Formula  Symmetry  Theory  Enthalpy of formation [eV per atom]
3R-AgNiO2  -  DFT (r2SCAN)  -0.80
ZrSi2-type HfGe2  -  DFT (r2SCAN)  -0.48
tetragonal VMoO5  P4/n  r²SCAN+U+rVV10  -2.13
orthorhombic EuNbO3  -  DFT (r2SCAN)  -3.06